Calculated properties

baddeleyite-type TaNO by PBEsol → separation of the closest pair of atoms 2.011 Å
mohite (dicopper tin trisulfide) by r2SCAN → separation of the closest pair of atoms 2.287 Å
ordered Hf0.5Zr0.5N (space group C2/m) by PBE → separation of the closest pair of atoms 2.269 Å
ordered HfGe0.5Si1.5 (space group C2) by PBEsol → separation of the closest pair of atoms 2.616 Å
InGaAlSb3 (space group Cm) by PBEsol → separation of the closest pair of atoms 2.644 Å
aluminum selenide (space group Cc) by r2SCAN → separation of the closest pair of atoms 2.312 Å
NbWSi4 (space group C2/m) by PBE → separation of the closest pair of atoms 2.648 Å
TaNSe (space group P21/c) by LDA → separation of the closest pair of atoms 2.031 Å
In2AlP2As (space group Cm) by r2SCAN → separation of the closest pair of atoms 2.360 Å
ordered Hf0.5Ti0.5Si (space group P21/m) by PBEsol → separation of the closest pair of atoms 2.405 Å
BaSbCl (space group Cc) by PBE (remark: doubtful: the cells may differ in a second way, such as a distortion that only some of them made, so their differences needn't come from the stated change) → separation of the closest pair of atoms 2.823 Å
CdSe2O5 (space group C2/c) by PBEsol → separation of the closest pair of atoms 1.678 Å
ordered Si1.5Ge0.5C (space group Cc) by PBEsol → separation of the closest pair of atoms 1.906 Å
RuCoGeSi (space group P21) by PBEsol → separation of the closest pair of atoms 2.332 Å
Y3AlO6 (space group Cm) by PBEsol → separation of the closest pair of atoms 1.769 Å
ordered Sc0.5In0.5N (space group C2/m) by PBE → separation of the closest pair of atoms 2.247 Å
GeTi2O6 (space group C2) by PBEsol → separation of the closest pair of atoms 1.749 Å
InGaAlP3 (space group Cm) by PBE → separation of the closest pair of atoms 2.375 Å
Nb4V2C3 (space group C2/m) by PBE → separation of the closest pair of atoms 2.054 Å
silver(II,III) oxide (space group P21/c) by PBEsol → separation of the closest pair of atoms 2.025 Å
Hf2TiMoC4 (space group C2/m) by PBEsol → separation of the closest pair of atoms 2.182 Å
NbW6 (space group C2/m) by PBE → separation of the closest pair of atoms 2.732 Å
Co3Cu2 (space group C2/m) by PBEsol → separation of the closest pair of atoms 2.402 Å
ReGe2 (space group C2/m) by r2SCAN → separation of the closest pair of atoms 2.485 Å
tungsten diphosphide (space group C2/m) by PBEsol → separation of the closest pair of atoms 2.188 Å
KAlF4 (space group I-4m2), (100) surface, 14.6 Å film by PBE (remark: doubtful) → separation of the closest pair of atoms 1.694 Å
ordered Sb2Se0.5Te2.5 (space group C2/m) by PBEsol → separation of the closest pair of atoms 2.982 Å
Sc2InN3 (space group C2/m) by LDA → separation of the closest pair of atoms 2.163 Å
AgAl5 (space group C2/m) by PBE → separation of the closest pair of atoms 2.829 Å
Sc3Ga2N5 (space group C2/m) by PBEsol → separation of the closest pair of atoms 2.066 Å
Au4Ag (space group C2/m) by PBEsol → separation of the closest pair of atoms 2.875 Å
ordered Zr0.5Ti0.5O2 (space group P21/m) by PBEsol → separation of the closest pair of atoms 1.739 Å